Computed values

[rev-vdW-DF2] InScSe3 (space group R3m): formation energy = -1.10 eV per atom
[HISS] CoPrSi (space group P4/nmm): calculated band gap = 0.00 eV
[DFT (PBEsol)] Al3Cr4 (space group I4/mmm): volume = 12.5 Å³ per atom
[DFT (PBEsol)] SnZnCu2Se2Te2 (space group C2), +2.25% uniaxial strain parallel to [001]: calculated band gap = 0.00 eV
[hybrid DFT (HSE06)] AlInAg2S2TeSe (space group P1) (remark: doubtful: it includes the strain energy of another functional's geometry): formation energy = -0.61 eV per atom
[DFT (PBEsol)] Ni9Co2Mn (space group I4/mmm), ordered I4/mmm structure with 56% unlike-atom pairs: magnetic moment = 1.05 μB per atom
[DFT (LDA)] PtS2O8 (space group C2/m) (remark: doubtful: it includes the strain energy of another functional's geometry): formation energy = -1.30 eV per atom
[vdW-DF3-opt2] BiAgTe2 (space group P4/mmm) (remark: doubtful: it includes the strain energy of another functional's geometry): energy relative to the R3m structure = -81.77 meV/atom
[DFT (PBEsol)] CuTa (space group P4/nmm): calculated band gap = 0.00 eV
[PET-OMat-S (machine-learned potential)] GeSb2S4 (space group I-4m2): lowest optical phonon at the zone centre (negative if imaginary) = -168.7 cm⁻¹
[hybrid DFT (HSE06)] LiRbGeF6 (space group P312), biaxially strained by +1% in the (11-20) plane: strain normal to the (11-20) plane = -0.762 %
[WC] Mn3Ge (space group Pm-3m), +4.5% shear strain between [001] and [110]: density of states within about 0.2 eV of the Fermi level = 1.127 states/eV per atom, mean Fermi velocity = 1.828 10⁵ m/s, spin polarisation near the Fermi level = 63.80 %, largest spin moment on one atom = 1.655 μB; vs experiment: unstrained Mn3Ge (hexagonal, P63/mmc): ordered moment 2 μB (for Mn, neutron diffraction)